DFT (r2SCAN) gives AlB2-type HfB2 (P6/mmm) (+3% uniaxial strain along [1-100]) a DOS within ~0.2 eV of E_F of 0.105 states/eV per atom, a strain-induced change in total energy of 15.26 meV/atom and a uniaxial stress σ (positive in tension) of 16.04 GPa.
rVV10 predicts that N (P42/mnm) (at 4 GPa) has a cell volume per atom of 14.2 Å³ per atom.
WC gives MoRu (R-3m) (on the lattice of MoAg) a DOS within ~0.2 eV of E_F of 1.252 states/eV per atom and a Fermi-surface average of v_F of 4.437 10⁵ m/s.
EAM (force field) predicts that PtNi4Al5 (P4/m) (remark: doubtful: it relaxed to a cell whose proportions differ from the given one's by over 8%) has a cell volume per atom of 13.7 Å³ per atom.
DFT (PBEsol) gives RhSnTe (P2₁/c, monoclinic) a median optical transition energy E_med of 1.988 eV.
optB88-vdW gives Al₂GeS (I4̄2d, tetragonal) (pressure: 6 GPa) a cell volume per atom of 20.7 Å³ per atom.
DFT (PBEsol) predicts that SrMg₂Hg₂ (I4/mmm, tetragonal) has a cell volume per atom of 25.8 Å³ per atom.
DFT (r2SCAN) predicts that LaY2RhPd2Sn3 (Amm2) has a cell volume per atom of 22.3 Å³ per atom.
DFT (PBEsol) predicts that Mg₇Tl (P6̄m2, hexagonal) has a heat of formation of -0.03 eV per atom.
BEEF-vdW gives Hf₆MoCu (Pmmm, orthorhombic) a DOS within ~0.2 eV of E_F of 1.084 states/eV per atom.
DFT-LDA predicts that MgZnC₂N₄ (R3̄m, rhombohedral) has a calculated E_g of 2.64 eV.
DFT (PBEsol) predicts that Na₄MgSi₂Se₆ (C2, monoclinic) ([100] axis strained uniaxially by -1%) has a cell volume per atom of 23.1 Å³ per atom.